With PET-MAD-S 1.6 (machine-learned potential), we obtain for SrGa2S4 (I422) an average volume per atom of 23.7 A^3/atom.
Calculations on Hf6P3Se4S2 (#12) with r2SCAN+D3(BJ) yield a computed VBM–CBM gap of 0.00 eV.
Calculations on CsVCl6 (#216) with DFT-r2SCAN yield a unit-cell edge length a of 10.18 Å.
With DFT-PBEsol, we obtain for Ce2S3O (#224) a hole effective mass (harmonic mean over directions) of 0.863 m_e and a max. Γ phonon freq. (computed cell) of 327.4 cm⁻¹.
With DFT-PBEsol, we obtain for the (110) surface plane of KHgTlTe (#216) (film 5.7 angstroms in thickness) (remark: doubtful: the cells may differ in a second way, such as a distortion that only some of them made, so their differences needn't come from the stated change) a surface energy of 0.16 J/m2.
Calculations on Ti8ZnSb2 (#12) with HISS yield a computed VBM–CBM gap of 0.00 eV.
With r2SCAN+D3(BJ)-ATM, we obtain for a neutral O interstitial in KTaN2 (I-42d) (32-atom cell, from the pure elements) a defect formation enthalpy ΔH_f of -0.71 eV.
With HLE17, we obtain for a freestanding sheet of CrClBr2 (#12) (2-layer stack) a maximum atom-resolved spin moment of 3.311 μB.
Calculations on a sheet of ZnBi2F12 (P-1) (2 layers) with DFT (LDA) yield an ionisation energy of 10.88 eV.
With DFT-PBEsol, we obtain for CsKHgTe (#93) a hole effective mass (harmonic mean over directions) of 0.616 m_e.
Calculations on PdWP2 (P63/mmc) with DFT-PBEsol yield a C44 of 112.8 GPa, a Poisson's ratio (Voigt–Reuss–Hill average) of 0.326, an aggregate compressional wave velocity V_P of 5.569 km s⁻¹, a transverse wave speed c_T in a polycrystalline solid of 2.830 km s⁻¹ and an elastic-constant Debye temperature T_D of 384.6 K.
Calculations on LiBaSr3B3N6 (#166) with DFT-r2SCAN yield a formation energy of -1.30 eV/atom.
With r2SCAN+D3(BJ)+SOC, we obtain for a neutral vacancy on the bismuth sublattice (VBi) in Ca2SnBi4 (#139) (calculated in a cell of 28 atoms) an electronic DOS in a window of about ±0.4 eV centered on the Fermi energy of 0.468 states/eV per atom.
With vdW-DF2, we obtain for Mg4SnTeSe4 (Cm) an electron effective mass of 0.96 m_e.
With MACE-MPA-0 (machine-learned potential), we obtain for La3ScAl4O12 (#229) (remark: doubtful: the cell and its end members may not have kept one structure) a ΔH_mix relative to LaAlO3 (Pm-3m) and ScAlO3 (Pm-3m) of 8.516 meV/atom.
Calculations on ZrTa5Nb4 (#123) with DFT-PBEsol yield a K_0 of 180 GPa.